{"formula": "C16H20CoN14S2", "sg": "P-1", "case": "(101) surface, ending in S over H, half a plane of H4N2, 2 C, C2HN and H", "xc": "r2SCAN+rVV10", "mean of the two principal surface stresses (tension positive) [N/m]": 0.0}
{"formula": "o-Mo9Se11", "case": "(010) surface, outermost layer Se, subsurface 2 Se", "xc": "r2SCAN", "mean of the two principal surface stresses (tension positive) [N/m]": 0.2}